Task: estimate the r2SCAN result for orthorhombic FeNi3 (space group Pmmn).
Answer: colour CIELAB (L*) 87, colour CIELAB (a*) -3, colour CIELAB (b*) 2 and colour CIELAB (C*) 4

Task: estimate the r2SCAN result for orthorhombic CaYPtGa (space group Amm2).
Answer: colour CIELAB (L*) 78, colour CIELAB (a*) 4, colour CIELAB (b*) 8 and colour CIELAB (C*) 9

Task: estimate the r2SCAN result for tetragonal Hf4N3 (space group I4/mmm).
Answer: colour CIELAB (L*) 77, colour CIELAB (a*) 5, colour CIELAB (b*) 8 and colour CIELAB (C*) 9

Task: estimate the r2SCAN result for monoclinic Y3Pd3Al8 (space group C2/m).
Answer: colour CIELAB (L*) 79, colour CIELAB (a*) 1, colour CIELAB (b*) 3 and colour CIELAB (C*) 3